Calculated properties

compound	case	theory	remark	result
Mo(110) at a terrace loading of 8.0 F/nm²	etch step *MoOF2 + *F → MoOF3(g) (the Mo is an adatom, and takes F from the terrace), simulation cell with a 1.12 nm² cross-section parallel to the surface	r2SCAN+rVV10	a structure isn't fully relaxed	Mo-F distance at the transition state (a bond that the reaction forms) 2.43 Å; Mo-F distance at the transition state (a bond that the reaction breaks, shorter of two) 2.12 Å; Mo-F distance at the transition state (a bond that the reaction breaks, longer of two) 2.55 Å; lower bound on the transition state's imaginary frequency 177 cm-1
disordered RuO2 layer on Ru(0001), with 3.8 OH per nm² (a model of ruthenium's native oxide)	reaction MoOF4 → MoOF3* + F*, 1.57 nm² cell	r2SCAN+rVV10	a structure isn't fully relaxed; one patch of a glass that a learned potential made	Mo-F distance at the transition state (a bond that the reaction breaks) 2.84 Å; lower bound on the transition state's imaginary frequency 60 cm-1
(111)-oriented TiN terminated by a full monolayer of fluorine instead of the next plane of nitrogen	reaction Mo(CO)6 → Mo(CO)5* + CO, cell footprint 0.93 nm²	r2SCAN+rVV10	the saddle may be that of another motion	Mo-F distance at the transition state (a bond that the reaction forms) 3.20 Å; Mo-C distance at the transition state (a bond that the reaction breaks) 3.50 Å; lower bound on the transition state's imaginary frequency 59 cm-1; zero-point correction to the transition-state energy (relative to the separated reactants) -0.04 eV